Calculated properties

| compound | space group | system | method | remark | result |
|---|---|---|---|---|---|
| Ga2InTe2Se | Cm | -3% biaxial strain parallel to (001) | r²SCAN+D3(BJ) | - | energy relative to the unstrained cell 8.803 meV/atom; mean in-plane stress, positive in tension -1.409 GPa |
| GaNi2Hf3 | P4/mmm | - | HSE06 hybrid DFT | - | lowest optical phonon at the zone centre (negative if imaginary) 27.50 cm⁻¹ |
| GdCu4In | F-43m | - | HSE06 hybrid DFT | - | calculated band gap 0.0 eV |
| Al3AgSc4 | I4/mmm | - | PET-OMat-S (machine-learned potential) | doubtful: it relaxed to a cell whose proportions differ from the given one's by over 8% | volume 20 Å³ per atom |
| Ni2Ag3 | R-3m | - | r²SCAN+rVV10 | doubtful | net moment 0.3 μB per atom |
| PbTi3 | Cmcm | - | MS-B86bl | - | calculated band gap 0.0 eV |
| Ba3Sc4O9 | R-3 | - | RS-DDH | - | calculated smallest direct gap 5.856 eV |
| MgPb3Se4 | R-3m | - | HSE06 hybrid DFT | - | calculated smallest direct gap 0.818 eV |